Calculated properties

clean Co(0001) surface, Cl atom (in AlCl2; bonded to Al, and to 3 Co of the surface) of the adsorbed product of the step AlCl3 → AlCl2* + Cl*, adsorption density 1.19 nm⁻²
functional: r²SCAN+rVV10
remark: the product may have lower forms
bond length Cl-Al: 2.39 Å
shortest bond length Cl-Co (to the surface): 2.49 Å
longest bond length Cl-Co (to the surface): 2.60 Å
height above the adsorbate-free surface's top heavy atom: 2.1 Å

the gas-phase dissociation Sb(OH)(OiPr)2 → Sb(OH)(OiPr) + OiPr
functional: ωB97M-V//ωB97X-D3(BJ)
remark: not checked against measurements
bond dissociation energy at 0 K: 3.36 eV

β-Ga₂O₃ in #12, defect pair of an oxygen-site vacancy and a carbon atom occupying an oxygen lattice site (V_O–C_O), 3-fold Ga-coordinated O site (mean distance 1.91 Å) and 4-fold Ga-coordinated O site (mean distance 2.01 Å), total magnetic moment 0 μB for q = 0 and 1 μB for q = -1
functional: HSE06
remark: one charge is never the lowest (negative U); such energies were too low in their lab check
vertical photoionization energy (electron release from charge -1): 2.04 eV

zincite (ZnO), defect pair of an oxygen-site vacancy and a sulfur atom occupying an oxygen lattice site (V_O–S_O), charge 0, Cs symmetry, local vibrational mode: the highest of 3, in a phonon gap
functional: r2SCAN
share of the mode's kinetic energy (on the defect's S): 0.68
share of the mode's kinetic energy (on a Zn 2.24 Å from the defect's S): 0.11
share of the mode's kinetic energy (on a Zn 2.25 Å from the defect's S): 0.10
angle of the motion from the c axis (for the defect's S): 88 degrees